crystal, space group, method, plasma frequency [eV], root mean square (RMS) electron velocity on the Fermi surface [×10⁵ m/s], product of electrical resistivity ρ and carrier mean free path λ [×10⁻¹⁶ Ω m²], minimum unscreened plasma frequency [eV], Drude plasma energy (maximum over directions) [eV], ρ0λ along the best axis [×10⁻¹⁶ Ω m²]
MoNiPd intermetallic, Imm2, DFT-r2SCAN, 5.35, 4.71, 8.89, 4.30, 6.74, 6.04